Formula	System	Theory	Remark	Result
Cu(111) with one Cu atom 2.1 Å below the surface replaced by Pd	-	r2SCAN+rVV10 on rescaled rev-vdW-DF2 geometries	the same calculation in rev-vdW-DF2 missed its lab check on pure metals	energy to replace one copper atom with palladium using the elemental solids as reservoirs -0.33 eV; seg. energy (ref. like site at depth 4.1 Å, negative favors this site) 0.09 eV
amorphous Ru70Ta30 with one Ru atom replaced by Hf	averaged over sites	DFT-r2SCAN	not checked against measurements; a learned potential made the glass	E_sub (vs. bulk Hf and bulk Ru) -0.09 eV
Ru(10-11) with one Ru atom 4.4 Å below the surface replaced by Sb	-	BEEF-vdW on rescaled rev-vdW-DF2 geometries	the same calculation in rev-vdW-DF2 missed its lab check on pure metals	ΔE for host + SbH3(g) → host with Sb in place of one Ru + 3/2 H2(g) + Ru(s) -0.56 eV
Ta substituting for one Al atom in the top layer of Al/Ru-terminated RuAl(110)	-	BEEF-vdW on rescaled rev-vdW-DF2 geometries	the same calculation in rev-vdW-DF2 missed its lab check on pure metals	energy to replace one aluminum atom with tantalum using the elemental solids as reservoirs 0.08 eV; seg. energy (ref. like site at depth 4.2 Å, negative favors this site) 0.48 eV
Si in place of one Ti atom 4.2 Å below the TiN(100) surface	-	r2SCAN+rVV10 on rescaled rev-vdW-DF2 geometries	the same calculation in rev-vdW-DF2 missed its lab check on pure metals; run without spin, though it may be magnetic	energy to replace one titanium atom with silicon using the elemental solids as reservoirs 4.12 eV
substitutional Hf at a lattice site 2.0 Å below the ferromagnetic Ni(111) surface	-	RPBE on rescaled rev-vdW-DF2 geometries	the same calculation in rev-vdW-DF2 missed its lab check on pure metals	formation energy of substitutional Hf on the Ni site, referenced to solid Hf and ferromagnetic solid Ni -1.39 eV; seg. energy (ref. like site at depth 4.0 Å, negative favors this site) -0.30 eV
Ta_Ti defect at a depth of 1.0 Å in Si-terminated C49-TiSi2(021)	setting with a < c < b	RPBE on rescaled rev-vdW-DF2 geometries	the same calculation in rev-vdW-DF2 missed its lab check on pure metals; the real surface would probably be partly covered by its own adatoms	energy to replace one titanium atom with tantalum using the elemental solids as reservoirs 0.44 eV; seg. energy (ref. like site at depth 4.5 Å, negative favors this site) -0.09 eV
amorphous Ru50Ti50 with one Ti atom replaced by Ga	averaged over sites	PBEsol on r2SCAN geometries	not checked against measurements; a learned potential made the glass; only 1 site gave a value	E_sub (vs. bulk Ga and bulk Ti) -0.01 eV
Mg substituting for one Zr atom at a depth of 4.3 Å in Si-terminated ZrSi2(021)	cell axes ordered c < a < b	r2SCAN+rVV10 on rescaled rev-vdW-DF2 geometries	the same calculation in rev-vdW-DF2 missed its lab check on pure metals	energy to replace one zirconium atom with magnesium using the elemental solids as reservoirs 3.33 eV; seg. energy (ref. like site at depth 4.6 Å, negative favors this site) 0.11 eV
amorphous TaC with one Ta atom replaced by Li	averaged over sites	DFT-r2SCAN	not checked against measurements; a learned potential made the glass	E_sub (vs. bulk Li and bulk Ta) 1.47 eV
one Mg atom filling a single Si vacancy 1.9 Å beneath the Co/Si-terminated (110) facet of CoSi2	-	RPBE on rescaled rev-vdW-DF2 geometries	the same calculation in rev-vdW-DF2 missed its lab check on pure metals	energy to replace one silicon atom with magnesium using the elemental solids as reservoirs 1.31 eV; seg. energy (ref. like site at depth 3.8 Å, negative favors this site) 0.14 eV
amorphous Ti35Al15N50 with one Ti atom replaced by Hf	averaged over sites	PBEsol on r2SCAN geometries	not checked against measurements; a learned potential made the glass	E_sub (vs. bulk Hf and bulk Ti) -0.01 eV
substitutional Sc at a top-layer Si site of the Si-terminated TaSi2(10-12) surface	-	r2SCAN+rVV10 on rescaled rev-vdW-DF2 geometries	the same calculation in rev-vdW-DF2 missed its lab check on pure metals	energy to replace one silicon atom with scandium using the elemental solids as reservoirs 0.52 eV; seg. energy (ref. like site at depth 4.2 Å, negative favors this site) -0.87 eV
iridium replacing one molybdenum atom 4.6 Å beneath the silicon-terminated (10-11) face of hexagonal MoSi2	-	RPBE on rescaled rev-vdW-DF2 geometries	the same calculation in rev-vdW-DF2 missed its lab check on pure metals	energy to replace one molybdenum atom with iridium using the elemental solids as reservoirs 0.58 eV
Hf on W's site in amorphous WSi2	mean over sites	PBEsol on r2SCAN geometries	not checked against measurements; a learned potential made the glass	E_sub (vs. bulk Hf and bulk W) -0.44 eV
single Sc impurity on a lattice site in the uppermost plane of the stepped (211) surface of Ir	-	r2SCAN+rVV10 on rescaled rev-vdW-DF2 geometries	the same calculation in rev-vdW-DF2 missed its lab check on pure metals; run without spin, though it may be magnetic	energy to replace one iridium atom with scandium using the elemental solids as reservoirs -3.40 eV; seg. energy (ref. like site at depth 4.6 Å, negative favors this site) -1.31 eV